ordered Sc0.5Al0.5N (P4/mmm), +1.6% isotropic strain within the (110) plane
functional: HSE03
computed band gap: 1.62 eV